Compound, Symmetry, System, Method, Result
Ba7Pd(BO3)6, R-3, -, r2SCAN, energy of formation -2.78 eV/atom
Cs2PdBr2Cl2, Cmmm, -, r2SCAN+rVV10 shifted to the HSE06 gap, refractive index at long wavelengths 1.74; electronic permittivity 3.03; refractive index at 589 nm 1.79; birefringence at long wavelengths 0.217; birefringence at 589 nm 0.267; Abbe number 21
Zr2Pt9Al, P4/mmm, -, r2SCAN, reflectance (450 nm) 60 %; reflectance (550 nm) 58 %; reflectance (633 nm) 58 %; reflectance (650 nm) 58 %
HfSbAs, P4/nmm, -, r2SCAN, colour CIELAB (L*) 79; colour CIELAB (a*) 0.00; colour CIELAB (b*) 6; colour CIELAB (C*) 6
Mg4Ag3Sn, R-3m, 119Sn nuclear gamma resonance (NGR) spectrum, r2SCAN, isomer shift against CaSnO3 or SnO2 (Sn) 2.21 mm/s; quadrupole splitting (Sn) -0.26 mm/s; field gradient Vzz (Sn) 3.12 ×10²¹ V/m²; field gradient's asymmetry (Sn) 0.00
TlSrF5, C2/c, -, HSE06, computed band gap 4.94 eV
BaMnN3, Cmcm, -, r2SCAN, net moment 0.00 μB/atom
Rb2Al2V2O9, P-1, -, r2SCAN, hole mass (at 7° from b) 6.1 m_e; hole mass (at 4° from the normal to the ab plane) 12 m_e; hole mass (at 13° from a) 19 m_e
Ti7TaC8, Fm-3m, -, r2SCAN, unscreened plasma energy of free electrons 4.50 eV; lowest plasmon 11.81 eV; sunlight absorbed by an opaque piece 51 %; daylight through a 10 nm film 26 %; mean interband ε2 from 800 to 2500 nm 11
CsLiPaSe3, Cmcm, -, r2SCAN+rVV10, electron density of states mass 12 m_e; effective density of conduction states at 300 K 1e+21 per cm³; distance to the next conduction band of its spin 0.00 eV; hole density of states mass 27 m_e; effective density of valence states at 300 K 3.5e+21 per cm³; distance to the next valence band of its spin 0.00 eV
Pd2RhTe2, Ibam, -, r2SCAN, mean Bader charge (Pd) -0.12 e; mean Bader charge (Rh) -0.24 e; mean Bader charge (Te) 0.24 e
YAuSe2, Ima2, -, r2SCAN, elastic constant (C44) 11.2 GPa; elastic constant (C55) 20.5 GPa; elastic constant (C66) 48.8 GPa
Hf2IrIn, P4/mmm, -, r2SCAN, "electrons per atom (filled shells, Hf 5d) 3.1; band centre from the Fermi level (filled shells, Hf 5d) -2.52 eV; electrons per atom (filled shells, Ir 5d) 7.8; band centre from the Fermi level (filled shells, Ir 5d) -3.58 eV; electrons per atom (filled shells, In 5s) 1.0; band centre from the Fermi level (filled shells, In 5s) -6.22 eV"
Sr2CuF8, P-1, -, r2SCAN, other spins edge below the valence band top 0.10 eV; other spins edge above the conduction band bottom 0.02 eV
VRh2Cu, Pmmn, -, r2SCAN, resistivity times mean free path along worst axis 20.6 ×10⁻¹⁶ Ω m²
SrCaZn2Ga2, P-3m1, -, r2SCAN, width of hyperbolic range 0.00 eV; mean interband ε2 from 800 to 2500 nm 24
Cs2U3RuO12, R-3m, -, r2SCAN, net moment 0.00 μB/atom
Tl4HgPu3O12, C2/m, -, r2SCAN+U, mean Bader charge (Tl) 0.80 e; mean Bader charge (Hg) 1.08 e; mean Bader charge (Pu) 2.69 e; mean Bader charge (O) -1.03 e
MgPd2Sn, P4/mmm, -, r2SCAN, elastic constant (C11) 189 GPa; elastic constant (C12) 69.7 GPa; elastic constant (C13) 112 GPa; elastic constant (C33) 147 GPa; elastic constant (C44) 58.4 GPa; elastic constant (C66) 28.0 GPa
CaIrZn, Imma, -, r2SCAN, width of hyperbolic range 0.00 eV; mean interband ε2 from 800 to 2500 nm 38
ScFe4Ru, F-43m, -, r2SCAN, log moment slope with log volume 0.55; hydrostatic bulk modulus 173 GPa
C14H12N2O3, P-1, -, r2SCAN+rVV10, "electrons per atom (filled shells, C 2p) 2.7; band centre from the valence band top (filled shells, C 2p) -4.85 eV; electrons per atom (filled shells, H 1s) 0.7; band centre from the valence band top (filled shells, H 1s) -5.66 eV; electrons per atom (filled shells, O 2p) 4.5; band centre from the valence band top (filled shells, O 2p) -3.48 eV"
1T-CrSe2, -, -, r2SCAN+rVV10, site moments (Cr) 2.65 μB; site moments (Se) -0.21 μB
LiBH3, C2/m, -, HSE06, computed band gap 6.23 eV